crystal & space group & system & functional & theoretical bandgap energy [eV] & experiment \\
\hline
rock-salt SnTe & Fm-3m & (11-20) surface, 4.4 Å film & PBEsol & 0.61 & bulk SnTe (NaCl type, Fm-3m): band gap 0.18 eV (300 K) \\
HfNiGe & Pnma & (0 1 0) facet, 9.6 Å slab & HSE12s & 0.00 & - \\